Calculated properties

Formula; System; Theory; Remark; Solute segregation energy to the energetically preferred site from a substitutional site in bulk Al3Sc (negative if bound) [eV]
Sc substituting for Al at the Σ5 (310)[001] symmetric tilt grain boundary in L12 Al3Sc; one antisite atom per 1.06 nm²; DFT (PBEsol); not checked against measurements; -1.27